{"formula": "(0001) surface of α-Al2O3, hydroxylated with 15.3 bridging OH per nm²", "case": "reaction O-H* + Sn(OMe)4 → O-Sn(OMe)3* + MeOH (first ligand exchange), simulation box cross-sectional area: 1.37 nm2", "xc": "r2SCAN+rVV10", "remark": "charges from the smooth valence density", "net charge on the reacting Sn atom from Bader analysis of the transition state [e]": 2.46}